Simulation summary

We ran HSE06 on a nearest-neighbor N_O–Cu_i pair in α-quartz silica in P3_221 (charge -1, spin 1/2, about C1 symmetry, nucleus: Si with 4 O at 1.65 to 1.74 Å and 1 Cu at 2.31 Å, 2.31 Å from the atom with the most spin) (remark: this charge is never the stable one; the isotropic part lacks core polarization) and found that its isotropic part of the ²⁹Si hyperfine tensor is -388 MHz and its ²⁹Si dipolar hyperfine coupling T (A∥ = a_iso + 2T) is -25.1 MHz.
When a nearest-neighbor P_Si–H_i pair in 4H-silicon carbide in P6_3mc (4H polytype, charge +1, spin 1/2, on the hexagonal site of Si, about C3v symmetry, nucleus: Si with 4 C at 1.87 to 1.92 Å, 3.15 Å from the atom with the most spin, mean of 6 alike) is calculated with DD-PBE0 on HSE06 geometries (remark: this charge is never the stable one; the isotropic part lacks core polarization), the isotropic part of the ²⁹Si hyperfine tensor is -7.72 MHz and the ²⁹Si dipolar hyperfine coupling T (A∥ = a_iso + 2T) is -1.46 MHz.
When a nearest-neighbor Ga_Si–Fe_i pair in c-silicon (charge 0, spin 3/2, about C3v symmetry, nucleus: Si with 4 Si at 2.35 to 2.39 Å and 1 Fe at 2.79 Å, 2.79 Å from the atom with the most spin, mean of 3 alike) is calculated with DD-PBE0 on HSE06 geometries (remark: the isotropic part lacks core polarization), the isotropic part of the ²⁹Si hyperfine tensor is -5.78 MHz and the ²⁹Si dipolar hyperfine coupling T (A∥ = a_iso + 2T) is 0.82 MHz.
We ran DD-PBE0 on HSE06 geometries on Al on Si's site next to interstitial H in beta-Si3N4 in P63/m (charge -1, spin 1/2, about Cs symmetry, nucleus: Si with 4 N at 1.73 to 1.74 Å, 2.71 Å from the atom with the most spin) (remark: this charge is never the stable one; the isotropic part lacks core polarization) and found that its isotropic part of the ²⁹Si hyperfine tensor is -1.82 MHz and its ²⁹Si dipolar hyperfine coupling T (A∥ = a_iso + 2T) is -0.46 MHz.
When a nearest-neighbor V_Ge–V_Si pair in zincblende SiGe (an ordered alloy, charge -3, spin 1/2, about C1 symmetry, nucleus: Si with 4 Ge at 2.41 to 2.45 Å, 5.57 Å from the atom with the most spin) is calculated with PBEsol on HSE06 geometries (remark: sensitive to the k-mesh; rough, as it's sensitive to the k-mesh; the isotropic part lacks core polarization), the isotropic part of the ²⁹Si hyperfine tensor is -10.5 MHz and the ²⁹Si dipolar hyperfine coupling T (A∥ = a_iso + 2T) is -2.15 MHz.
We ran r2SCAN on HSE06 geometries on the point defect Ti_Si in sinoite (disilicon dinitride oxide) (charge -1, spin 1/2, about C1 symmetry, nucleus: Si with 1 O at 1.63 Å and 3 N at 1.67 to 1.74 Å, 3.02 Å from the atom with the most spin) (remark: the isotropic part lacks core polarization) and found that its isotropic part of the ²⁹Si hyperfine tensor is -17.0 MHz and its ²⁹Si dipolar hyperfine coupling T (A∥ = a_iso + 2T) is -1.24 MHz.